| formula | system | method | vibrational frequency of B in the fixed host (lowest of three modes) [cm⁻¹] | vibrational frequency of B in the fixed host (middle of three modes) [cm⁻¹] | vibrational frequency of B in the fixed host (highest of three modes) [cm⁻¹] |
|---|---|---|---|---|---|
| atomic B on the Si/Ti-terminated C54-TiSi2(131) surface | axes a < b < c, 1.4 B atoms/nm², most stable site | rev-vdW-DF2 | 314 | 485 | 591 |